{"formula": "ZnEt2 adsorbed on AlN(0001), with NH2 on three in four of the top Al atoms and NH3 on the rest", "case": "coverage 1.00 per nm², intact", "xc": "r²SCAN+rVV10", "remark": "the slab has an unscreened polarization field", "shortest nonbonded distance from adsorbate Zn to surface N [Å]": 2.91, "largest change in Zn-C bond length on adsorption [Å]": 0.014}
{"formula": "ZnEt2 adsorbed on amorphous Si2N2O with 1.7 NH2, 3.4 OH and 3.4 NH per nm²", "case": "intact molecule, surface coverage 0.85 nm^-2", "xc": "r²SCAN+rVV10", "remark": "one small patch, and a learned potential made the glass; the surface is metastable, as it has a lower form", "shortest nonbonded distance from adsorbate Zn to surface N [Å]": 2.67, "largest change in Zn-C bond length on adsorption [Å]": 0.024}